Computed values

With r2SCAN ΔSCF on r2SCAN+rVV10 geometries, we obtain for a surface Ru atom (bonded to 6 Al and 4 Ru, and to O and C of the adsorbate; 0.1 Å above the adsorbate-free surface's top heavy atom; one of 4 alike) beside intact adsorbed Cr(CO)6 on clean (110) surface of RuAl (coverage 1.00 per nm²) (remark: its lab check passed, but had no case like this; at best metastable, as a reacted form is lower) a core-level Ru 3d5/2 binding-energy shift (relative to the substrate's own line) of 0.33 eV, an initial-state part of the Ru 3d5/2 shift (relative to the substrate's own line) of 0.36 eV and a final-state (screening) part of the Ru 3d5/2 shift (relative to the substrate's own line) of -0.03 eV.